Computed values

We ran LMBJ on C6FCl2N3O6 (C2) (at 1.5 GPa) (remark: doubtful) and found that its harmonic average of the effective mass of holes over crystal directions is 5.091 m_e.
When Cu4NiU (F-43m, cubic) is calculated with HSE (remark: doubtful), the harmonic average of the effective mass of holes over crystal directions is 2.479 m_e.